formula; case; method; result
intermediate in the aqueous cleavage of the Ge-H bond of Ge(SiH3)(OH)2-H (a cluster model of SiGe) by HF2⁻; "3 further explicit waters, etchant at 1 mol/L, associative path; at this point: adduct"; ωB97M-V/SMD//B3LYP-D4; "Ge–H(leaving group) Wiberg bond index 0.91; IAO atomic charge at the Ge centre 1.01 e; IAO-derived partial atomic charge on the H being displaced -0.11 e; Wiberg bond index of the newly formed Ge–F bond 0.27"
the first transition state in the aqueous cleavage of the Ge-H bond of Ge(GeH3)(OH)2-H (a cluster model of germanium) by F⁻; "3 further explicit waters, etchant at 1 mol/L, associative path; at this point: Ge-F forms"; ωB97M-V/SMD//B3LYP-D4; "Ge–H(leaving group) Wiberg bond index 0.91; IAO atomic charge at the Ge centre 1.05 e; IAO-derived partial atomic charge on the H being displaced -0.11 e; WBI(Ge–F, forming) 0.10"
first transition state in the aqueous cleavage of the Ge-H bond of GeH(GeH3)2-H (a cluster model of germanium) by water (helped by ethylenediamine); "3 further explicit waters, etchant at 1 mol/L, associative path; at this point: Ge-O forms"; ωB97M-V/SMD//B3LYP-D4; "Ge–H(leaving group) Wiberg bond index 0.94; IAO atomic charge at the Ge centre 0.31 e; IAO-derived partial atomic charge on the H being displaced -0.10 e; WBI(Ge–O, forming) 0.22"
first transition state in the aqueous oxidation of the Ge-H bond of GeF3-H by H2O2; "3 further explicit waters, etchant at 1 mol/L, multistep oxidation; at this point: 2 Ge-O bonds form"; ωB97M-V/SMD//B3LYP-D4; "Ge–H(leaving group) Wiberg bond index 0.89; IAO atomic charge at the Ge centre 1.67 e; IAO-derived partial atomic charge on the H being displaced -0.07 e; WBI(Ge–O, forming) 0.15"